With r²SCAN+rVV10, we obtain for Pnma NiGe(101) on Pmn21 Ag3AsS4(010) a shortest interatomic distance across the interface of 2.23 Å and an interface dipole barrier of -0.12 eV. Calculations on MnSb(10$\bar{1}$1) deposited on InSe(0001) (P6$_{3}$/mmc) with r²SCAN+rVV10 yield a shortest interatomic distance across the interface of 2.54 Å and an interface dipole barrier of -1.66 eV. With r²SCAN+rVV10, we obtain for NbAu$_{2}$(11$\bar{2}$0) deposited on ZrOS(110) a shortest interatomic distance across the interface of 2.09 Å and an interface dipole barrier of 0.59 eV. With r²SCAN+rVV10, we obtain for Rh(111) deposited on InSe(0001) (P$\bar{6}$m2) a shortest interatomic distance across the interface of 2.42 Å and an interface dipole barrier of 0.58 eV.